Simulation summary

Formula & Symmetry & System & Functional & Remark & Result \\
\hline
SrNb₂O₃(PO₄)₂ & R3̄m, #166 & valence-band holes & r2SCAN + spin-orbit coupling & - & Seebeck coefficient (1e+18 cm⁻³ doping, 600 K) 793 uV/K; Seebeck coefficient (1e+19 cm⁻³ doping, 600 K) 594 uV/K; Seebeck coefficient (1e+20 cm⁻³ doping, 600 K) 396 uV/K; Seebeck coefficient (1e+21 cm⁻³ doping, 600 K) 194 uV/K \\
SrCaMgF6 & P-31c & holes & HSE06 + spin-orbit coupling & The holes are so heavy that they may hop rather than move in bands, which the calculation assumes & Seebeck coefficient (1e+18 cm⁻³ doping, 600 K) 899 uV/K; Seebeck coefficient (1e+19 cm⁻³ doping, 600 K) 700 uV/K; Seebeck coefficient (1e+20 cm⁻³ doping, 600 K) 502 uV/K; Seebeck coefficient (1e+21 cm⁻³ doping, 600 K) 303 uV/K \\
beta-Hg(IO₃)₂ & - & n-type carriers & r2SCAN + spin-orbit coupling & - & Seebeck coefficient (1e+18 cm⁻³ doping, 600 K) -677 uV/K; Seebeck coefficient (1e+19 cm⁻³ doping, 600 K) -479 uV/K; Seebeck coefficient (1e+20 cm⁻³ doping, 600 K) -284 uV/K; Seebeck coefficient (1e+21 cm⁻³ doping, 600 K) -112 uV/K \\
La11Y5O24 & C2 & holes & r2SCAN + spin-orbit coupling & - & Seebeck coefficient (1e+18 cm⁻³ doping, 600 K) 697 uV/K; Seebeck coefficient (1e+19 cm⁻³ doping, 600 K) 499 uV/K; Seebeck coefficient (1e+20 cm⁻³ doping, 600 K) 305 uV/K; Seebeck coefficient (1e+21 cm⁻³ doping, 600 K) 130 uV/K \\
WMoO₆ & R3m, #160 & valence-band holes & r2SCAN + spin-orbit coupling & - & Seebeck coefficient (1e+18 cm⁻³ doping, 600 K) 821 uV/K; Seebeck coefficient (1e+19 cm⁻³ doping, 600 K) 622 uV/K; Seebeck coefficient (1e+20 cm⁻³ doping, 600 K) 424 uV/K; Seebeck coefficient (1e+21 cm⁻³ doping, 600 K) 227 uV/K \\
YAg3Te3 & R-3 & holes & r2SCAN + spin-orbit coupling & - & Seebeck coefficient (1e+18 cm⁻³ doping, 600 K) 482 uV/K; Seebeck coefficient (1e+19 cm⁻³ doping, 600 K) 294 uV/K; Seebeck coefficient (1e+20 cm⁻³ doping, 600 K) 165 uV/K; Seebeck coefficient (1e+21 cm⁻³ doping, 600 K) 61 uV/K \\
BaLaAuTe₃ & Cmcm, #63 & n-type carriers & r2SCAN + spin-orbit coupling & The undoped crystal's own electrons and holes change the coefficient by 10 μV/K or more up to 10¹⁸ per cm³ at 900 K, and the second set's often at heavier doping and lower temperature too. Those values hang on the gap, and on giving electrons and holes the same relaxation time. r2SCAN usually makes a gap too narrow. HSE06 gives these bands a gap of 1.17 eV & Seebeck coefficient (1e+18 cm⁻³ doping, 600 K) -584 uV/K; Seebeck coefficient (1e+19 cm⁻³ doping, 600 K) -387 uV/K; Seebeck coefficient (1e+20 cm⁻³ doping, 600 K) -197 uV/K; Seebeck coefficient (1e+21 cm⁻³ doping, 600 K) -54 uV/K \\
In₂O₃ & Pnma, #62 & n-type carriers & HSE06 + spin-orbit coupling & - & Seebeck coefficient (1e+18 cm⁻³ doping, 600 K) -355 uV/K; Seebeck coefficient (1e+19 cm⁻³ doping, 600 K) -171 uV/K; Seebeck coefficient (1e+20 cm⁻³ doping, 600 K) -52 uV/K \\